Calculated properties

We ran HSE06 ΔSCF on r2SCAN geometries on an O atom (of a hydroxyl; neighbours In at 2.22 Å (which has 5 O), In at 2.27 Å (5 O), In at 2.33 Å (5 O); H at 0.980 Å; 0.98 Å from the defect) at an O vacancy holding two H (charge +2; as one H on metal and a hydroxyl; the missing O was bonded to 2 In, 1 Ga and 1 Zn; nearest metals Ga at 1.9 Å, In at 2.2 Å, In at 2.6 Å, Zn at 2.6 Å and Zn at 3.5 Å) in low-density amorphous structure of InGaZnO₄ at 4.75 grams per cubic centimetre (remark: a learned potential made the glass; without the cell's charged background, about 0.2 eV higher per unit of positive charge) and found that its core-level O 1s binding-energy shift (relative to its element's mean in the defect-free film) is 1.95 eV.
When sulfur substituting for silicon at the (211) twin boundary in C11b WSi₂ (substitutional at a Si site 2.0 Å from the GB plane, one solute per 0.85 nm²) is calculated with DFT-r2SCAN (remark: not checked against measurements), the segregation energy from a substitutional site in bulk WSi2 (negative if bound) is -0.25 eV.
We ran HSE06 ΔSCF on r2SCAN geometries on Ge on Si's site next to a vacancy of Si in diamond cubic Si (Fd-3m) (charge 0, atom: Si with 3 Si at 2.35 to 2.42 Å and 1 Ge at 2.52 Å, 2.5 Å from the defect) (remark: such values missed their lab check; the ground state's spin is unsure; one k-point can split like atoms by about 0.3 eV; the frozen core may make Si's shifts 10 to 20% too large) and found that its core-level Si 2p binding-energy shift (relative to the perfect crystal) is 0.11 eV.
When interstitial O atom at an intrinsic stacking fault (ISF) on (111) in Rh (Fm-3m) is calculated with PBEsol on r2SCAN geometries (remark: not checked against measurements), the segregation energy (on the lowest site in the fault, negative if bound) is 0.005 eV and the segregation energy (on the lowest site near the fault, negative if bound) is -0.036 eV.
We ran PBE0-D3(BJ)/SMD//B3LYP-D4 with no outer waters and a literature proton hydration energy on the loss of H⁺ from [PbF(H₂O)₃]⁺ to give [PbF(OH)(H₂O)₂] in water (remark: the same calculation in ωB97M-V/SMD missed its lab check; the method's mean absolute error on like measurements is 4.1 log units) and found that its pKa at 25 °C is 10.0.
We ran harmonic transition-state theory on rev-vdW-DF2 on the elementary step SiCl₄* → SiCl₃* + Cl* on the Si termination of tetragonal MoSi₂(112) at 12.1 nm⁻² O precoverage (simulation cell of 1.24 nm² in the surface plane) (remark: this method missed its lab check on clean surfaces' barriers; the layer has a lower arrangement that the search missed; the surface itself rearranges; may include a further rebuilding of the surface) and found that its log10 of the reaction probability per collision from the gas (300 °C, if the layer doesn't block it) is -10.5.
When the reaction Si-C + H2S → Si-SH + H-C of one molecule with one Si-C bond in amorphous SiCN:H with a hydrogen content of 39 at.% (simulation cell Si₃₆N₂₂C₂₈H₅₄) (lowest value found among bonds of this type) is calculated with rev-vdW-DF2 on r2SCAN+rVV10 geometries (remark: barely checked against measurements; the glass is a bond-switching model; probably about 0.2 eV too low, to judge by coupled cluster on molecules; a higher saddle may lie on the way), the transition-state energy (relative to the free gas and the empty glass) is 0.61 eV.
We ran scalar-relativistic CCSD(T) on an isolated pair of neutral He and Si atoms (lowest electronic state found, relative to the separate atoms) (remark: not checked against measurements) and found that its interaction energy (0.25 Å apart) is 465.9 eV, its interaction energy (0.3 Å apart) is 331.1 eV, its interaction energy (0.35 Å apart) is 247.6 eV, its interaction energy (0.4 Å apart) is 189.7 eV, its interaction energy (0.45 Å apart) is 146.3 eV and its interaction energy (0.5 Å apart) is 112.6 eV.
We ran scalar-relativistic LDA on a single gas-phase pair of neutral Xe and Lu atoms (lowest state found, referenced to the free atoms) (remark: not checked against measurements) and found that its interaction energy (1.5 Å apart) is 44.10 eV, its interaction energy (1.6 Å apart) is 30.74 eV, its interaction energy (1.8 Å apart) is 15.12 eV, its interaction energy (2 Å apart) is 7.462 eV, its interaction energy (2.2 Å apart) is 3.566 eV and its interaction energy (2.4 Å apart) is 1.641 eV.
When F replacing O in HfZrO₄ (P-1) (ordered alloy, host site 2i (neighbors: 1 × Hf, 2 × Zr, 1 × O, ⟨d⟩ = 2.20 Å)) is calculated with DD-RSH-CAM (remark: this method missed its lab check on levels), the zero phonon line (hole capture at charge 0) is 5.95 eV, the relaxation energy (hole capture at charge 0) is 0.91 eV, the mean phonon energy (hole capture at charge 0) is 72 meV, the lower bound on the Huang Rhys factor (hole capture at charge 0) is 12.5, the classical barrier to nonradiative capture (hole capture at charge 0) is 7.02 eV and the emission peak if radiative (hole capture at charge 0) is 5.04 eV.
When a single gas-phase pair of neutral Si and Lu atoms (lowest-energy state found, classical scattering from the repulsive branch, as a function of c.m. collision energy) is calculated with scalar-relativistic r2SCAN (remark: not checked against measurements), the momentum-transfer cross section (at 100 eV) is 3.91 Å², the momentum-transfer cross section (at 300 eV) is 2.38 Å², the momentum-transfer cross section (at 1000 eV) is 1.22 Å² and the momentum-transfer cross section (at 3000 eV) is 0.619 Å².
We ran RPBE on off-center O on the Mo site in Mo₃Si (Pm-3n) (remark: not checked against measurements) and found that its formation energy relative to that of O's most stable site (extreme Mo-rich limit, where a native defect costs no energy) is 0.71 eV, its formation energy relative to that of O's most stable site (extreme Si-rich limit, where a native defect costs no energy) is 0.00 eV and its formation energy relative to that of O's most stable site (chemical potentials midway between their two extremes) is 0.00 eV.
We ran ωB97X-D3(BJ) on the transition state for the gas-phase protolysis reaction MoOCl₄ + H₂O₂ → MoO(OOH)Cl₃ + HCl (singlet PES) and found that its Mo-Cl distance (breaking bond) is 2.77 Å, its Mo-Cl Mayer bond order (breaking bond) is 0.51, its H-O distance (breaking bond) is 1.27 Å, its H-O Mayer bond order (breaking bond) is 0.35, its Mo-O distance (forming bond) is 2.06 Å and its Mo-O Mayer bond order (forming bond) is 0.70.
We ran HISS on N_O with added H near the a-HfO₂/a-InGaZn₄O₇ interface (within non-crystalline InGaZn₄O₇, 6.7 Å from interface no. 1) (remark: one site in one model; a metastable level in HSE06; the passivant doesn't stay bonded at the defect; the same calculation in HSE06 missed its lab check) and found that its transition level above valence band of amorphous InGaZn4O7 (+1/0) is 1.41 eV.
When the reaction [C4H9S]* + HfCl4 → Cl* + [C4H9S]HfCl3 at a full inhibitor layer of butanethiol (bound by BuSH → C4H9S* + ½ H2; 5.6 per nm²), less one molecule per cell, on clean TiN(100) (1.78 nm² periodic slab, gas held at 10 Pa) is calculated with transition-state theory on optB88-vdW//r2SCAN+rVV10 (remark: not checked against measurements; from a constrained structure, not a true saddle; in the adsorbed product the ligand only bridges to the surface; other bonds change too; the constraint may raise the top; the products lie above the transition state; the reference layer relaxed to a lower form; the separated products may be too high; with estimated vibrations), the log10 of the net rate per site in s⁻¹, ignoring competing reactions (150 °C) is -8.6, the log10 of the net rate per site in s⁻¹, ignoring competing reactions (250 °C) is -7.1 and the log10 of the net rate per site in s⁻¹, ignoring competing reactions (350 °C) is -6.1.
When the dissociative attachment process e + GaHBr → H + GaBr⁻ in the gas phase is calculated with B2GP-PLYP-D3(BJ)//ωB97X-D3(BJ) (remark: not checked against measurements), the thermochemical threshold energy at 0 K is 0.65 eV.